DFT results

Q: What does r2SCAN meta-GGA give for the (001) triclinic CuPbAsO4 surface (P-1) (thickness t = 15.0 Å)?
A: The E_vac − E_CBM is 4.58 eV.

Q: What does r2SCAN+rVV10 give for the (11-20) trigonal BaRuPtO6 surface (P312) (thickness t = 10.5 Å)?
A: The E_vac − E_CBM is 5.34 eV.

Task: estimate the optB86b-vdW result for the (100) monoclinic In5P3As2 surface (C2) (thickness t = 18.8 Å).
Answer: E_vac − E_CBM 3.80 eV

Q: What does r2SCAN meta-GGA give for the (10-10) trigonal Cd6S2Se3Te surface (P31m) (thickness t = 12.9 Å)?
A: The E_vac − E_CBM is 4.18 eV.

Task: estimate the DFT-LDA result for a neutral chromium antisite on the indium site (CrIn) in a sheet of InCrS3 (supercell of 20 atoms) (remark: doubtful).
Answer: E_vac − E_CBM 5.52 eV

Q: What does HISS give for the (100) surface of La2TaN3O (Immm) (5.9 Å film)?
A: The E_vac − E_CBM is 1.73 eV.

Task: estimate the HISS result for the (100) tetragonal SnGe4C surface (I-4m2) (film thickness: 3.8 Å, termination: H) (remark: doubtful: this k-mesh is coarse for a metal).
Answer: E_vac − E_CBM 3.52 eV

Q: What does HSE06 hybrid DFT give for the (001) cubic CaMnF6 surface (Fm-3m) (thickness t = 12.1 Å)?
A: The E_vac − E_CBM is 5.61 eV.

Q: What does DFT-LDA give for the (100) orthorhombic Zn2GaNO2 surface (Cmc2_1) (thickness t = 4.8 Å)?
A: The E_vac − E_CBM is 4.15 eV.

Q: What does r2SCAN+D3(BJ)-ATM give for the (100) orthorhombic Sr3GeO surface (Pnma) (thickness t = 3.5 Å)?
A: The E_vac − E_CBM is 2.34 eV.

Q: What does r2SCAN meta-GGA give for a slab model of the (11-20) surface of Y2CF2 (about 7 Å thick, orientation given in the ordered crystal's axes, with scandium in place of the outermost yttrium)?
A: The E_vac − E_CBM is 1.99 eV.

Q: What does HSE06 hybrid DFT give for a free-standing 2D crystal of In2TeS (remark: doubtful)?
A: The E_vac − E_CBM is 4.51 eV.

Task: estimate the rVV10 result for a free-standing 2D crystal of trigonal IrSF (P3m1) (2 ML) (remark: doubtful).
Answer: E_vac − E_CBM 4.09 eV

Q: What does r2SCAN meta-GGA give for the (100) surface of Pb3Sn2S3Se2 (I4mm) (8.4 Å film)?
A: The E_vac − E_CBM is 3.48 eV.

Q: What does HSE12s give for a free-standing 2D crystal of rhombohedral neptunyl fluoride (R-3m) (2 ML)?
A: The E_vac − E_CBM is 5.86 eV.

Q: What does PBEsol+D3(BJ) give for the (110) surface of B2NP (Pmc21) (12.5 Å film)?
A: The E_vac − E_CBM is 4.22 eV.

Q: What does HISS give for the (010) monoclinic Tl2HfSe3 surface (P2_1/m) (thickness t = 7.9 Å)?
A: The E_vac − E_CBM is 3.21 eV.

Task: estimate the DFT-LDA result for a free-standing 2D crystal of orthorhombic silicon diarsenide (Pbam) (1-layer slab).
Answer: E_vac − E_CBM 3.90 eV

Q: What does PBEsol+D3(BJ) give for a free-standing 2D crystal of monoclinic SnGeS2Se2 (Cm) (4 ML) (remark: doubtful)?
A: The E_vac − E_CBM is 5.40 eV.

Task: estimate the GGA-PBEsol result for the (11-20) surface of Ga3AlP3Sb (R3m) (9.9 Å film).
Answer: E_vac − E_CBM 4.44 eV

Task: estimate the HSE06 hybrid DFT result for the (010) triclinic BaSn2Te3 surface (P-1) (thickness t = 7.0 Å).
Answer: E_vac − E_CBM 4.47 eV

Q: What does TASK give for the (0001) hexagonal cadmium oxide surface (P6_3/mmc) (thickness t = 7.1 Å)?
A: The E_vac − E_CBM is 3.35 eV.

Task: estimate the HSE06 hybrid DFT result for the (100) surface of LaFe2AlO6 (Imm2) (11.1 Å film).
Answer: E_vac − E_CBM 4.14 eV

Q: What does HISS+SOC give for the (100) tetragonal BaMg2As2 surface (I4/mmm) (thickness t = 8.6 Å)?
A: The E_vac − E_CBM is 3.28 eV.

Q: What does AM05 give for the (010) monoclinic In2MnZr2S6 surface (C2/m) (thickness t = 16.3 Å) (remark: not the ground state)?
A: The E_vac − E_CBM is 4.32 eV.

Task: estimate the DFT-LDA result for the (100) tetragonal CaAl2Te4 surface (I422) (thickness t = 16.0 Å).
Answer: E_vac − E_CBM 4.22 eV

Q: What does HSE06 hybrid DFT give for the (10-10) surface of BaSrTe2 (R-3m) (8.3 Å film)?
A: The E_vac − E_CBM is 2.92 eV.

Task: estimate the DFT-LDA result for the (100) surface of LiBaGaP2 (C2/m) (10.8 Å film).
Answer: E_vac − E_CBM 3.09 eV

Q: What does rev-vdW-DF2 give for the (001) monoclinic MgSnSi2O6 surface (C2/c) (thickness t = 5.1 Å)?
A: The E_vac − E_CBM is 2.65 eV.

Q: What does GGA-PBEsol give for the (11-20) surface of Li2S (P63/mmc) (5.8 Å film)?
A: The E_vac − E_CBM is 2.05 eV.

Q: What does r2SCAN+SOC give for the (010) monoclinic In2B2As3Sb surface (Cm) (thickness t = 9.3 Å)?
A: The E_vac − E_CBM is 4.32 eV.

Q: What does HSE06+D3 give for a sheet of PtSSe (R-3m) (4 layers)?
A: The E_vac − E_CBM is 4.96 eV.